Formula  Space group  System  Method  Structural energy difference, ZrBeSi prototype minus this structure [meV atom⁻¹]
ZrCoAs  F-43m  -  r2SCAN  133
ZrAuTl  F-43m  type: ZrBeSi  SCAN  125
KSrSb  F-43m  -  r2SCAN  -57
ScCuSn  F-43m  -  r2SCAN  105